When In$_{2}$TeS$_{2}$(110) (space group #109) (top layer In, then a half-occupied layer of S and Te, from the bulk band edges) is calculated with HSE06, the CBM depth below vacuum is 3.6 eV.
We ran r²SCAN+rVV10 on C$_{18}$H$_{10}$CuN$_{4}$O$_{4}$(01-1) (space group #2) (top layer H (out of CuCONH), then CH, CH (out of C$_{2}$H), C (out of C$_{2}$H), N, C, CuCON (out of CuCONH) and C, from the bulk band edges) and found that its CBM depth below vacuum is 3.9 eV.
We ran HSE06 on Cu$_{2}$CdSiSe$_{2}$S$_{2}$(201) (space group #5) (top layer S, then Si, from the bulk band edges) and found that its CBM depth below vacuum is 4.1 eV.
When the (100) surface of PdS2O7 (space group P21/c) (ending in Pd over half a plane of O and O, from the bulk band edges) is calculated with HSE06, the CBM depth below vacuum is 5.3 eV.
When In$_{3}$GaN$_{4}$(11-1) (space group #8) (top layer InGaN$_{2}$, then In$_{2}$N$_{2}$, from the bulk band edges) is calculated with r2SCAN, the CBM depth below vacuum is 5.4 eV.
When BaMg$_{2}$F$_{6}$(112) (space group #123) (top layer Mg, then 2 F, from the bulk band edges) is calculated with r2SCAN, the CBM depth below vacuum is 0.5 eV.
We ran HSE06 on NbV$_{3}$O$_{10}$(102) (space group #115) (top layer 2 O (out of VO$_{3}$), then V, O (out of VO), NbO (out of NbO$_{3}$) and 2 O, from the bulk band edges) and found that its CBM depth below vacuum is 5.4 eV.
When Cu$_{4}$NiSi$_{2}$S$_{7}$(-111) (space group #1) (top layer Cu, then S and SiS, from the bulk band edges) is calculated with r2SCAN, the CBM depth below vacuum is 5.3 eV.
We ran HSE06 on TlPrTe$_{2}$(0001) (space group #166) (top layer a half-occupied layer of Tl, then Te, from the bulk band edges) (remark: 4f levels left out) and found that its CBM depth below vacuum is 2.7 eV.
We ran HSE06 on BaLaAuTe$_{3}$(130) (space group #63) (top layer Au, then BaTe, from the bulk band edges) and found that its CBM depth below vacuum is 2.9 eV.
When ZrNb$_{3}$(PO$_{4}$)$_{6}$(10-14) (space group #146) (top layer 2 O, then 2 P, from the bulk band edges) is calculated with HSE06, the CBM depth below vacuum is 5.3 eV.
When the (10-1) surface of RbMnF4·H2O (space group C2/c) (ending in H over HO, from the bulk band edges) is calculated with r²SCAN+U, the CBM depth below vacuum is 4.1 eV.
When a (001) slab of hafnium triselenide (HfSe$_{3}$) (space group #11) (top layer 2 Se, then Hf, from the bulk band edges) is calculated with HSE06, the CBM depth below vacuum is 4.8 eV.
When La3AgSnS7 (10-10) (space group No. 173) (terminated by half a layer of Ag, with 2 S beneath, from the bulk band edges) is calculated with HSE06, the CBM depth below vacuum is 2.6 eV.
When spinel zinc aluminum selenide(111) (top layer a half-occupied layer of Al, then Se, from the bulk band edges) is calculated with r2SCAN, the CBM depth below vacuum is 4.7 eV.
We ran HSE06 on TeSe$_{2}$(201) (space group #5) (top layer a half-occupied layer of Te, then Se, from the bulk band edges) and found that its CBM depth below vacuum is 4.1 eV.
When the (110) surface of Ca3Mo2O7 (space group Cc) (ending in O (out of CaO) over Ca (out of CaO) and MoO2, from the bulk band edges) is calculated with HSE06, the CBM depth below vacuum is 2.2 eV.
When Ba$_{4}$Hf$_{3}$S$_{10}$(001) (space group #139) (top layer S, then Ba, from the bulk band edges) is calculated with r²SCAN+rVV10, the CBM depth below vacuum is 3.5 eV.
We ran r²SCAN+rVV10 on YAg$_{3}$Te$_{3}$(2-1-16) (space group #148) (top layer Ag$_{2}$Te$_{2}$, then AgTe, from the bulk band edges) and found that its CBM depth below vacuum is 3.7 eV.
When NiPtF$_{6}$(01-12) (space group #148) (top layer a half-occupied layer of F, then 2 F and NiPt, from the bulk band edges) is calculated with HSE06, the CBM depth below vacuum is 5.8 eV.
When BaLaAgTe$_{3}$(130) (space group #63) (top layer Ag, then BaTe, from the bulk band edges) is calculated with r²SCAN+rVV10, the CBM depth below vacuum is 3.1 eV.
When Ca$_{2}$ZrTiN$_{4}$(111) (space group #10) (top layer 2 N, then Ca$_{2}$ZrTi, from the bulk band edges) is calculated with r2SCAN, the CBM depth below vacuum is 2.8 eV.
We ran r2SCAN on the (101) surface of Cu2GaBSe4 (space group I-4) (ending in Se over B, Se and Ga, from the bulk band edges) and found that its CBM depth below vacuum is 4.0 eV.
When Ba$_{2}$HfSnO$_{6}$(110) (space group #225) (top layer a half-occupied layer of O, then Ba$_{2}$HfSnO$_{2}$, from the bulk band edges) is calculated with r2SCAN, the CBM depth below vacuum is 1.8 eV.